First-principles data

homogeneous gas-phase protolytic reaction between SiH(CH₃)₃ and HBr producing SiHBr(CH₃)₂ and CH₄ / ωB97M-V//ωB97X-D3(BJ) (remark: this method missed its lab check on activation energies) / H(TS) − H(separated reactants) at 298 K on the singlet (S = 0) surface 134.8 kJ/mol
the reaction MoO2Br* → MoO2* + Br* on Mo/Si-terminated tetragonal MoSi2(110) / RPBE//rev-vdW-DF2 (remark: no saddle, and the path may rise further) / Ea along the proposed path (from the adsorbed reactant) 0.17 eV
gallium phosphide, O at the P position paired with Mg at the Ga position (O_P–Mg_Ga), lowest formation energy configuration for each q / DFT-r2SCAN (remark: not checked against measurements) / defect relaxation volume for q = 0 -12.8 Å3 / dE_f/dε for biaxial strain in the (001) plane, tension positive, q = 0 80 meV/% / lowest slope of formation energy vs. tensile strain among defect orientations, uniaxial stress along [110], charge 0 34 meV/% / maximum ∂E_form/∂ε over orientations, uniaxial tension along [110] with lateral relaxation, charge state 0 45 meV/%
dititanium nitride [P4₂/mnm], dissolved Nb, rich limits from the elemental reference phases or the onset of spontaneous vacancy formation, neglecting secondary compound phases / optB86b-vdW on r2SCAN geometries (remark: not checked against measurements) / activation energy for interstitial diffusion at equilibrium under Ti-rich conditions, referenced to the most stable site 5.59 eV / activation energy for interstitial diffusion at equilibrium under N-rich conditions, referenced to the most stable site 7.76 eV
hydroxylated α-cristobalite SiO₂(101) with 4.9 single silanols per nm², reaction O-Co(iPr-amd)* + HCOOH → O-Co(O2CH)* + HiPr-amd (co-reactant's ligand exchange; following O-H* + Co(iPr-amd)2 → O-Co(iPr-amd)* + HiPr-amd; the grafted Co is bonded to one O and one OH of the surface; iPr-amd = N,N'-diisopropylacetamidinato), 1.63 nm² surface cell / ωB97M-V//r2SCAN+rVV10 (remark: r2SCAN+rVV10 missed its lab check on barriers; a lower path may exist; the reference surface isn't in its lowest form; the reference surface relaxed to a lower form) / activation energy from the adsorbed state 0.10 eV / TS energy vs. separated reactants -0.53 eV / Ea,rev (from adsorbed products) 0.88 eV / effective energy barrier including the desorption step (largest climb from any state to any later state) 1.67 eV
amorphous In-Zn oxide (In:Zn = 1:2), Zn atom (bonded to 4 O; 3.78 Å from the defect) at two interstitial H from a split H2 (charge 0; as one H on metal and a hydroxyl; the metals nearest to either H are Zn at 1.6 Å, Zn at 2.4 Å, Zn at 2.4 Å, Zn at 2.5 Å and In at 2.6 Å) / DFT-r2SCAN (remark: not checked against measurements; a learned potential made the glass; with the core hole its sign may differ) / Zn 1s binding energy shift in the initial-state approximation, relative to the Zn mean in the pristine film 0.21 eV / initial-state Zn 1s core-level binding energy shift relative to the same atom in the defect-free structure 0.08 eV
reaction WF₅(NiPr₂)(g) + e⁻ → WF₄(NiPr₂)⁻(g) + F(g) / ωB97M-V//ωB97X-D3(BJ) (remark: not checked against measurements) / thermodynamic energy threshold E_thr at 0 K 2.77 eV
reaction TiF4* → TiF3* + F* on Al-terminated γ-TiAl(110) precovered with 8.8 H per nm², surface cell area 1.37 nm² / harmonic transition-state theory on rev-vdW-DF2 (remark: this method missed its lab check on clean surfaces' barriers; may be too fast, as any rise to the separated fragments isn't counted) / log10 of the rate constant of the forward reaction in s⁻¹ at 200 °C 1.1 / log10 of the rate constant of the forward reaction in s⁻¹ at 300 °C 3.3 / log10 of the rate constant of the forward reaction in s⁻¹ at 400 °C 4.8 / log10 of the reactive sticking coefficient at 300 °C, neglecting site blocking by the layer 0.0
a-In–Ga–Zn–O with cation ratio In:Ga:Zn = 1:1:4, Zn atom (bonded to 4 O; 3.32 Å from the defect) at an O vacancy holding one H (charge -1; as H on metal; the missing O was bonded to 1 In and 2 Zn; nearest metals Zn at 1.6 Å, Zn at 1.8 Å, In at 1.8 Å, In at 2.8 Å and Zn at 2.8 Å) / DFT-r2SCAN (remark: not checked against measurements; a learned potential made the glass; metals trap two of the electrons, and in HSE06 such forms are almost never as stable as charge +1; without the cell's charged background, about 0.2 eV higher per unit of positive charge; with the core hole its sign may differ) / Zn 1s binding energy shift in the initial-state approximation, relative to the Zn mean in the pristine film -0.44 eV / initial-state Zn 1s core-level binding energy shift relative to the same atom in the defect-free structure 0.04 eV
the reaction Rh(CH2CHCH2)(CO)2* → Rh(CH2CHCH2)(CO)* + CO* on Al/Rh-terminated RhAl(110) precovered with 2.0 CH2CHCH2 per nm², 1.01 nm² cell / rev-vdW-DF2 / Rh-C separation at the saddle point for the dissociating bond 2.60 Å / magnitude of the TS imaginary frequency with the slab atoms held fixed 83 cm-1 / total net Bader charge of the adsorbed species in the TS geometry -0.86 e / zero-point energy contribution to the forward activation barrier -0.01 eV
SiH₃SiH₂ on Ni/Si-terminated NiSi(111) + 1.9 dmap/nm² precoverage, 1.54 nm² cell, dmap: 1-dimethylamino-2-propoxide / RPBE//rev-vdW-DF2 (remark: the same calculation in rev-vdW-DF2 missed its lab check on clean surfaces; the layer has a lower arrangement that the search missed; the clean surface's cell may differ in width) / adsorption energy relative to that on the clean surface (positive = destabilized) 0.20 eV
a-In–Ga–Zn–O with cation ratio In:Ga:Zn = 2:1:3, In atom (bonded to 5 O and 1 H; to 6 O without the defect; 2.09 Å from the defect) at an O vacancy holding two H (charge +2; as one H on metal and a hydroxyl; the missing O was bonded to 4 In; nearest metals In at 2.2 Å, In at 2.2 Å, In at 2.5 Å, Zn at 3.0 Å and In at 3.1 Å) / LAK on r2SCAN geometries (remark: such values missed their lab check, which had only other elements; a learned potential made the glass; includes a lasting rearrangement of the glass) / quadrupole coupling constant C_Q of ¹¹⁵In -159 MHz
gas-phase dissociation CoCp(NMe3)⁺ → Co(NMe3) + Cp⁺ / ωB97M-V//ωB97X-D3(BJ) (remark: not checked against measurements) / 0 K dissociation energy 6.25 eV
amorphous In-Ga oxide (In:Ga = 2:1), In atom (bonded to 5 O; to 6 O without the defect; 2.57 Å from the defect) at an O vacancy holding two H (charge +2; as one H on metal and a hydroxyl; the missing O was bonded to 2 In and 2 Ga; nearest metals Ga at 1.8 Å, Ga at 1.9 Å, In at 2.7 Å, In at 3.2 Å and Ga at 3.5 Å) / HSE06 on r2SCAN geometries (remark: such values missed their lab check, which had only other elements; a learned potential made the glass; includes a lasting rearrangement of the glass) / quadrupole coupling constant C_Q of ¹¹⁵In 331 MHz
surface reaction CH₃CH₂OH* → CH₃CH₂O* + H* over Rh(111) in the presence of 1.9 adsorbed acac groups per nm², 1.57 nm² cell, acac: acetylacetonate / RPBE//rev-vdW-DF2 (remark: the barrier may be too high, as the path starts above the reactants' lowest state; any barrier to entering the layer is left out) / ETS relative to the gas-phase reactant 1.38 eV
clean hexagonal La₂O₃(0001) slab, ordered monolayer of the alcohol C8H18O (R-OH → RO* + H*, R = octyl, H* on a surface anion), areal density 3.74 nm⁻², 2-molecule supercell / BEEF-vdW on rev-vdW-DF2 geometries (remark: not checked against measurements; includes a rearrangement of the surface) / energy of reaction per attached molecule starting from the unfunctionalised substrate and the gas (negative if downhill) -1.27 eV
aluminum nitride, Al-site vacancy paired with Si at the Al position (V_Al–Si_Al), overall spin moment 1 μB when the defect charge is -1, 0 μB when it is -2, metastable arrangement when it is -1 / DD-r2SCAN (remark: such values missed their lab check) / vertical emission energy for radiative electron capture at charge state -1 2.77 eV / vertical optical transition energy for electron ionization at q = -2 4.50 eV / vertical emission energy for radiative hole capture at charge state -2 2.15 eV / E_opt (vertical), hole photoionization to the valence band from charge -1 3.87 eV
vanadium nitride [P6̄m2], In diffusing by the vacancy mechanism, In substituting for N together with an N vacancy as the initial state, whose lowest-energy solute-vacancy complex places In on an V site / DFT-r2SCAN (remark: this method missed its lab check; a structure wasn't relaxed in its final electronic state; an upper bound) / activation energy for diffusion with a frozen-in vacancy concentration 2.67 eV
monoclinic zirconia, Ga at the Zr position paired with F at the O position (Ga_Zr–F_O), charge state -2, at the O site coordinated by 3 Zr at 2.05–2.16 Å / DFT-r2SCAN / O QTAIM charge (single atom, 3.6 Å from the defect centre, lower-valued of 2 site types there) -1.37 e / mean Bader charge on the 2 O atoms in the higher-valued of 2 groups at 3.6 Å from the defect centre -1.31 e / net Bader charge of one zirconium atom located 4.0 Å from the centre of the defect 2.63 e
V_O defect in the interface region of a-Al₂O₃ on a-SiO₂, a-Al₂O₃ side of interface 1, d = 5.2 Å / TASK (remark: one site in one model; a metastable level in HSE06; the glass itself may hold the carrier; includes a wider rearrangement of the stack; the carrier is trapped on other atoms nearby; the same calculation in HSE06 missed its lab check) / Et − Ev (0/-1), a-Al₂O₃ 5.16 eV
H diffusion along the coincidence interface of Ru(0001) with N-terminated WC-type TaN(0001), commensurate 16:13 interface supercell, rotated 13.9°, TaN strained 2.2%/2.2% / DFT-PBEsol (remark: the same calculation in r2SCAN missed its lab check; an idealized interface) / interstitial H Em ∥ [21̄1̄0] 0.74 eV / interstitial H Em ∥ [011̄0] 0.74 eV
pristine Ir(111), band of the symmetric C-H stretch of CH3 bonded to Si (2 modes per cell) at the reacting site after the step SiMe3* → SiMe2* + Me* (earlier: SiMe3(NMe2) dissociates at its bond to NMe2), cell area 1.0 nm² / r2SCAN+rVV10 (remark: not checked against measurements; the product may have lower forms) / infrared band strength per cell for out-of-plane polarisation 1.9 km/mol
a-In–Ga–Zn–O with cation ratio In:Ga:Zn = 3:1:2, Ga atom (neighbours O at 1.85, 1.87 and 1.89 Å; nearest metal Zn at 2.89 Å; 1.78 Å from the defect) with the most spin in its sphere at an O vacancy with one H 3.6 Å away (charge 0; as H on metal; the missing O was bonded to 3 In and 1 Ga; the metals nearest to the vacant site are Zn at 1.7 Å, Ga at 1.8 Å, In at 2.5 Å, Zn at 2.9 Å and Zn at 3.5 Å) / DFT-r2SCAN (remark: not checked against measurements; a learned potential made the glass; this method's Ga and In couplings were 30 to 70% too small in two measured radicals; the isotropic part lacks core polarization; this form is never the stable one in HSE06) / A_iso(⁶⁹Ga) 1537 MHz / smallest-magnitude principal value of the ⁶⁹Ga hyperfine tensor 1474 MHz / principal value of A(⁶⁹Ga) with the second-largest magnitude 1476 MHz / gallium-69 principal hyperfine parameter A of largest magnitude 1660 MHz
t-Hf₀.₅Zr₀.₅O₂:Ba (P42/nmc) with 6.25% Ba on the cation sublattice and 3.12% charge-compensating V_O on the O sublattice, coherent with the (001) plane of the polar phase at +2% biaxial strain, in its own most stable orientation, one SQS supercell (Hf₁₅Zr₁₅Ba₂O₆₂) / r2SCAN+rVV10 (remark: this method missed its lab check; the tetragonal cell is distorted, and is tetragonal only on average) / ΔE vs. polar Pca21 film 5.4 meV per formula unit